r2SCAN gives Ta7Si (space group C2/m) an atomic volume of 17.4 Å^3/atom.
r2SCAN+U predicts that ZnNiZrO5 (space group Cc) has a ΔEf of -2.03 eV/atom.
r2SCAN gives Ti6MnAs (space group Pm-3) a bulk modulus of 106 GPa.
r2SCAN gives Gd3Ni2Pb (space group I4cm) (remark: the magnetic order is undecided) a net magnetic moment μ of 0.00 μ_B/atom.
r2SCAN predicts that ceria (CeO2) (space group Fm-3m) has a D_calc of 7.11 g/cm³, a ΔE vs. competing phases of -129 meV atom⁻¹ and a cohesive energy of the solid of 6.94 eV/atom. When it is measured, the density is 7.13 g/cm³ (298 K).
HSE06 predicts that Sr3RuO5 (space group C2/c) has a maximum magnetic moment on an individual atom of 1.21 Bohr magnetons and a saturation magnetic polarisation Js of 0.00 T.
r2SCAN+U gives Zn2FeScO5 (space group P3m1) a ΔEf of -2.31 eV/atom.
r2SCAN gives Y4Ge (space group P-421c) an atomic volume of 29.9 Å^3/atom.
r2SCAN gives InB (space group P21) a D_calc of 5.94 g/cm³, a cohesive energy of the solid of 4.20 eV/atom and a density of states at the Fermi level of 0.15 per eV per atom.
r2SCAN predicts that SrHfPtAu2 (space group Pmmm) has an atomic volume of 22.0 Å^3/atom.
r2SCAN predicts that LuScFe8B2 (space group P6/mmm) has a maximum magnetic moment on an individual atom of 2.78 Bohr magnetons, a saturation magnetic polarisation Js of 1.29 T, a Fermi-level spin polarization magnitude of 8 % and a lowest energy among non-FM spin configurations, referenced to FM of 27 meV per magnetic atom.
r2SCAN predicts that Co13Ir4B2 (space group Cmmm) has a maximum magnetic moment on an individual atom of 2.10 Bohr magnetons, a saturation magnetic polarisation Js of 1.47 T, a Fermi-level spin polarization magnitude of 56 % and a lowest energy among non-FM spin configurations, referenced to FM of 89 meV per magnetic atom.
r2SCAN+rVV10 predicts that Cu4SnTe4 (space group P-1) has an atomic volume of 24.5 Å^3/atom.
r2SCAN+rVV10 predicts that MnNi2Bi (space group P21/m) (remark: the magnetic order is undecided) has a net magnetic moment μ of 1.18 μ_B/atom.
r2SCAN gives Mn3FeGe3 (space group P-1) (remark: the magnetic order is undecided) a net magnetic moment μ of 0.00 μ_B/atom.
r2SCAN+rVV10 gives ZrSeF2 (space group P4/nmm) a D_calc of 5.46 g/cm³, a ΔE vs. competing phases of 83 meV atom⁻¹ and a cohesive energy of the solid of 5.67 eV/atom.